First-principles data

Within r2SCAN+rVV10, Tl$_2$GeTe$_5$ (space group P4/mbm, no. 127) is found to have a mean Bader charge on thallium atoms of 0.47 e, a mean Bader charge on germanium atoms of 0.41 e and a mean Bader charge on tellurium atoms of -0.27 e.
Within r2SCAN+rVV10, C15H8OCl4 (space group P1) is found to have an effective mass of holes in a direction inclined at 11° to [1$\bar{1}$0] of 4.2 mₑ and an effective mass of holes in a direction inclined at 21° to [110] of 6.2 mₑ.
Ta2PdTe5 (space group Cmcm) was studied in r2SCAN+rVV10, where its optical dielectric constant (real part, 633 nm) equals 9.5 and its ε″(633 nm) equals 11.
Within r2SCAN, TaZrHf$_2$N (space group P4/mmm, no. 123) is found to have a mean atomic volume of 17.7 Å³/atom.
Sb$_{10}$S$_3$ (space group R$\bar{3}$m, no. 166) was studied in r2SCAN+rVV10, where its shear modulus equals 24.3 GPa, its tensile modulus equals 60.4 GPa, its transverse contraction ratio equals 0.24, its density ρ equals 5.94 g/cm³, its bulk modulus of elasticity equals 32.6 GPa and its universal anisotropy factor A$_U$ equals 2.8.
Mn$_5$CuO$_{12}$ (space group C2/m, no. 12) was studied in r2SCAN+U+rVV10, where its CBM effective mass equals 5.30 mₑ.
Within r2SCAN+rVV10, XeNO$_3$F (space group P2$_1$/c, no. 14) is found to have a bulk-to-shear modulus ratio of 1.94, a compressional wave velocity of 2.71 km s⁻¹, a sound velocity v$_T$ (shear mode) of 1.50 km s⁻¹, an average sound speed v$_{avg}$ of 1.67 km s⁻¹, a characteristic Debye temperature Θ of 198 K and a minimal lattice thermal conductivity (k$_{min}$) of 0.50 W m⁻¹ K⁻¹.
Within r2SCAN+rVV10, (NH4)2MoO4 (space group C2/m) is found to have a principal component of the electric field gradient at the molybdenum site of 2.58 ×10²¹ V/m², a molybdenum electric field gradient (EFG) asymmetry parameter of 0.83, a magnitude of C$_Q$(Mo) of 1.37 MHz and a highest pure quadrupole resonance frequency of molybdenum of 0.373 MHz.
Within r2SCAN, SrLi$_2$SiSe$_4$ (space group I$\bar{4}$2m, no. 121) is found to have an energy offset between the first and second valence bands of 0.38 eV.
Within r2SCAN+rVV10, the Mössbauer hyperfine parameters of 119Sn in SnCuLa$_3$Se$_7$ (space group P6$_3$, no. 173) is found to have a Sn isomer shift relative to CaSnO$_3$ or SnO$_2$ of 1.59 mm/s, a ΔE$_Q$(Sn) of 0.19 mm/s, a principal component of the electric field gradient at the tin site of -2.32 ×10²¹ V/m² and a tin electric field gradient (EFG) asymmetry parameter of 0.00.
Within r2SCAN, NiMgB$_4$ (space group Cmmm, no. 65) is found to have a ρλ along the worst axis of 27.0 ×10⁻¹⁶ Ω m².
Within r2SCAN, Ti$_2$MgCaO$_6$ (space group C2/c, no. 15) is found to have an effective mass of holes in a direction inclined at 22° to [10$\bar{1}$] of 2.7 mₑ, an effective mass of holes in a direction inclined at 12° to [101] of 5.1 mₑ and an effective mass of holes in the b direction of 6.5 mₑ.
AlTlTe$_2$ (space group C2/m, no. 12) was studied in r2SCAN+rVV10, where its mean atomic volume equals 32.2 Å³/atom.
Within r2SCAN+rVV10, AgRbB$_2$Cl$_8$ (space group R$\bar{3}$, no. 148) is found to have a principal component of the electric field gradient at the boron site of -0.104 ×10²¹ V/m², a boron electric field gradient (EFG) asymmetry parameter of 0.00, a magnitude of C$_Q$(B) of 0.102 MHz and a highest pure quadrupole resonance frequency of boron of 0.051 MHz.
Au$_2$RhTa (space group I$\bar{4}$m2, no. 119) was studied in r2SCAN, where its wavelength of the dip in R(λ) equals 700 nm and its R$_{min}$ at the reflectivity dip equals 49 %.
C$_{16}$H$_{19}$BrN$_2$O$_2$ (space group P2$_1$, no. 4) was studied in r2SCAN+rVV10, where its shortest C–H bond length equals 1.08 angstrom, its shortest C–O bond length equals 1.23 angstrom, its shortest C–N bond length equals 1.34 angstrom, its shortest C–C distance equals 1.39 angstrom and its shortest C–Br bond length equals 1.90 angstrom.
Within r2SCAN+U, CuSbBO$_5$ (space group C2/c, no. 15) is found to have a number of electrons in occupied 2p states per B atom of 1.0, an occupied B 2p band centre relative to the VBM of -5.13 eV, a number of electrons in occupied 2p states per O atom of 5.0 and an occupied O 2p band centre relative to the VBM of -2.89 eV.
Zr$_2$ZnNaF$_{11}$ (space group C2/m, no. 12) was studied in GW (G0W0 from r2SCAN), where its computed minimum direct band gap equals 10.63 eV, its Z$_{VBM}$ equals 0.80, its Z factor at the conduction band edge equals 0.84, its bandgap calculated with spin–orbit coupling (SOC) equals 10.57 eV and its computed direct band gap with SOC equals 10.62 eV.
Within r2SCAN, PaTaO5 (space group C2/c) is found to have an E$_g$ (r2SCAN, no SOC) of 3.18 eV.
Within r2SCAN+U, CeNa$_2$RbBr$_6$ (space group R3, no. 146) is found to have a mean atomic volume of 35.3 Å³/atom.
Cu3OF5 (space group P-1) was studied in r2SCAN, where its ħω_p equals 0.52 eV, its root mean square (RMS) electron velocity on the Fermi surface equals 0.99 ×10⁵ m/s, its bulk resistivity × electron mean free path equals 227 ×10⁻¹⁶ Ω m², its minimum unscreened plasma frequency equals 0.21 eV, its highest plasma frequency ω$_p$ in any direction equals 0.73 eV and its resistivity–mean free path product along the best axis equals 137 ×10⁻¹⁶ Ω m².
BaNbF₆ (space group R3̄m) was studied in r2SCAN, where its E above hull equals 45 meV per atom, its E$_{coh}$ per atom equals 5.37 eV/atom and its density ρ equals 4.70 g/cm³.
Within r2SCAN, La2Au4ZnSi3 (space group P-4m2) is found to have a shortest Au–Si bond length of 2.46 angstrom, a shortest Au–Zn bond length of 2.56 angstrom and a shortest La–Si bond length of 3.31 angstrom.
Within HSE06, PdZn$_2$Tl$_3$F$_9$ (space group P$\bar{3}$m1, no. 164) is found to have a computed minimum direct band gap of 3.49 eV.